DFT results

crystal	system	functional	remark	shortest bond from adsorbate Ir to surface Si [Å]	Ir-P bond length within the adsorbate [Å]	F-P bond length within the adsorbate [Å]
Ir(PF3) adsorbed on Si-terminated IrSi(011) (axes b < a < c) carrying 16.5 preadsorbed Si per nm²	supercell area of 1.57 nm²	rev-vdW-DF2	the surface itself rearranges; the layer rearranges into a higher form than its reference, and a lower one may exist	2.33	2.23	1.58